First-principles data

At the DD-PBE0 on HSE06 geometries level, a defect pair of a zirconium atom occupying an yttrium lattice site and a hafnium atom occupying an yttrium lattice site in C-type Y2O3 (charge +1, spin 1/2, on the Y site with 6 O at a mean 2.28 Å and the Y site with 6 O at a mean 2.28 Å, about C1 symmetry, nucleus: Y with 6 O at 2.23 to 2.44 Å, 3.82 Å from the atom with the most spin) shows a N↑ − N↓ in the atom's Voronoi cell of 0.130 electrons. At the PBEsol on HSE06 geometries level, Zr on Hf's site next to a vacancy of O in monoclinic HfO2 in P21/c (charge -1, spin 1/2, on the O site with 4 Hf at a mean 2.20 Å, about C1 symmetry, nucleus: Hf with 7 O at 2.04 to 2.25 Å, 5.74 Å from the atom with the most spin) shows a N↑ − N↓ in the atom's Voronoi cell of 0.012 electrons. At the PBEsol on HSE06 geometries level, a defect pair of a germanium atom occupying an aluminum lattice site and a calcium atom occupying an aluminum lattice site in alpha-Al2O3 (charge +1, spin 1/2, about C1 symmetry, nucleus: Al with 6 O at 1.80 to 2.01 Å, 1.99 Å from the atom with the most spin) shows a N↑ − N↓ in the atom's Voronoi cell of -0.005 electrons. According to DD-PBE0 on HSE06 geometries, a defect pair of a silicon atom occupying a hafnium lattice site and a lanthanum atom occupying a hafnium lattice site in ZrHfO4 in Pc (polar orthorhombic phase, Hf and Zr in alternate (001) planes, charge 0, spin 1/2, about C1 symmetry, nucleus: Si with 4 O at 1.66 to 1.69 Å, part of the defect, 3.0 Å from the atom with the most spin) (remark: a lower, rearranged state exists) has a N↑ − N↓ in the atom's Voronoi cell of -0.002 electrons.